Calculated properties

With DFT-LDA, we obtain for a neutral C-on-Ge antisite (3-fold site) in SnSi4C3Ge2 (space group Cm) (30-atom cell, from the pure elements) a formation energy of -0.9 eV.
Calculations on Nb2VSnO8 (space group Imm2) with LAK yield a DOS within ~0.4 eV of E_F of 0.271 states/eV per atom, a spin polarization around the Fermi energy of 64.08 % and a maximum local spin moment of 2.227 μ_B.
Calculations on As substituting for S in SrCu2S2 (space group I4/mmm) (1 in 10) with DFT (PBEsol) yield a unit cell dimension a of 3.773 Å, a unit cell dimension c of 12.21 Å, an average distance from the impurity site to the 4 nearest atoms of 2.406 Å and a relative change in volume per atom of 1.438 %.
With DFT (PBEsol), we obtain for the (010) surface of Li2GaAlO4 (space group C2/m) (4.3 Å film) an ionization potential (IP) of 5.4 eV.
Calculations on a (11-20) slab of ordered Ge0.5SiSn0.5C (space group P3m1, no. 156) (5.2 Å thick film) with DFT (PBEsol) yield a mean NN distance of 1.968 Å, an extent of the slab's atomic coordinates along the surface normal of 4.837 Å and a shortest nearest-neighbor distance of 1.653 Å.
Calculations on the (010) surface of In4P2AsSb (space group Cm) (4.3 Å film) with DFT (PBEsol) yield a surface energy σ of 0.4 J/m2.
With CHGNet 0.3.0 (machine-learned potential), we obtain for Hf2CN (space group P4/mmm, no. 123) a cell volume per atom of 12 Å3/atom.
With DFT-LDA, we obtain for a (100) slab of MnCaSi (space group P4/nmm, no. 129) (5.8 Å thick film) (remark: doubtful: it includes the strain energy of another functional's geometry) a surface energy σ of 1.4 J/m2.
With DFT (PBE), we obtain for a (100) slab of AlCuAg (space group I4mm, no. 107) (4.7 Å thick film) a surface energy σ of 1.2 J/m2.
With DFT (PBE), we obtain for a (010) slab of ordered Sb2Se1.5Te1.5 (space group C2/m, no. 12) (8.3 Å thick film) (remark: doubtful: it includes the strain energy of another functional's geometry) a surface energy σ of 0.2 J/m2.
Calculations on ordered In0.8Al0.2P0.2As0.8 (space group R3m, no. 160) with DFT (PBE) (remark: without LO-TO splitting) yield a top zone-centre optical mode of 343 cm⁻¹.
Calculations on the (001) surface of IrCoGeSi (space group P21) (14.3 Å film) with r2SCAN meta-GGA yield an E_vac − E_F of 4.6 eV.
With DFT (PBE), we obtain for a (100) slab of Ge5Si (space group I-4m2, no. 119) (d_slab = 4.0 Å, hydrogen termination) an ionization potential (IP) of 5.0 eV.
Calculations on substitutional Fe on the Ni site in NiBaS2 (space group P4/nmm, no. 129) (25% Fe-doped) with DFT (PBE) (remark: doubtful) yield a DOS within ~0.4 eV of E_F of 0.508 states/eV per atom, a spin polarization around the Fermi energy of -3.19 %, a total magnetic moment per cell of 1.495 μ_B and a maximum local spin moment of 2.268 μ_B.
With r2SCAN meta-GGA, we obtain for substitutional Mg on the Ag site in Al5AgMoW (space group P4/mmm, no. 123) (1 out of 4) (remark: doubtful: the average over energy may be far from the value at the Fermi level itself, and can even change the other way) a DOS within ~0.4 eV of E_F of 0.195 states/eV per atom.
Calculations on 6H-cadmium iodide (space group P3m1, no. 156) with r2SCAN+D4 yield a calculated band gap of 2.6 eV. In experiments on CdI2 (phase not stated), the band gap is 3.5 eV.